{"formula": "NaGaGeS4(110) slab", "sg": "I-4, No. 82", "xc": "HSE06, as a correction to r2SCAN+rVV10", "remark": "from the mean of two faces 0.6 eV apart; a learned potential puts a cut that couldn't be used 0.10 J/m² lower", "HSE06 E_vac − E_VBM at the most stable surface [eV]": 7.33, "E_vac − EC (HSE06) [eV]": 3.39}
{"formula": "antiperovskite Ca3GeN(100) slab", "xc": "RPBE", "remark": "on the CaGe side of (100), next to Ca and Ge", "RPBE activation energy for N2 dissociation from the gas phase [eV]": 1.43, "E_ads(dissociated N2, adjacent fragments, RPBE) [eV]": 0.58}